PBEsol gives the neutral cadmium vacancy (V_Cd) in ScCdInO₄ (#160) (49-atom cell, from the pure elements) a formation energy E_f of 5.48 eV.